When Tl2SeCl4Br2 [I4/mmm, tetragonal] ((001)-plane biaxial strain: -3%) is calculated with SCAN (remark: doubtful), the direction-averaged hole mass mh (harmonic mean) is 1.757 m₀.
When Ag5RhPt2 [P3m1, trigonal] (at the lattice parameters of Fe5RhPt2) is calculated with PBEsol+DMFT, the max. long-lived d moment (PM state) is 0.274 Bohr magnetons, the largest instantaneous d-electron local moment is 1.265 Bohr magnetons and the quasiparticle mass enhancement is 1.200.
We ran DFT-r2SCAN on Cs2BaCdAs2 [Pccm, orthorhombic] and found that its ΔE vs. P-4m2 order is -8.135 meV per atom.
When In2CN2O2 [P-3m1] is calculated with DFT-r2SCAN, the lowest q = 0 optical phonon frequency ν_opt (minus sign if imaginary) is 97.09 cm-1.
We ran MS0 on Sc8AsP3S4 [R-3m, rhombohedral] and found that its density of states within about 0.4 eV of the Fermi energy is 0.351 states/eV per atom.
We ran DFT-PBEsol on Ag6PNbS8 [P-4m2, tetragonal] and found that its direction-averaged hole mass mh (harmonic mean) is 0.796 m₀.
We ran DFT-r2SCAN on ErAgTe2 [P-42_1m, tetragonal] (under 4 GPa) and found that its maximum local spin moment is 2.909 Bohr magnetons.
When Hf2TaSe3Te3 [P3m1, trigonal] is calculated with r2SCAN+rVV10, the density of states within about 0.2 eV of the Fermi energy is 0.393 states/eV per atom.